Simulation summary

Formula, Space group, Method, Volumetric mass density [g/cm^3], Formation energy ΔE_cp relative to the most competing phases [meV atom⁻¹], Energy of cohesion [eV atom⁻¹], experiment
β-Li3PO4, Pmn21, r²SCAN+rVV10, 2.54, -156, 5.09, "density 2.46 g/cm³ (lithiophosphate, measured specific gravity)"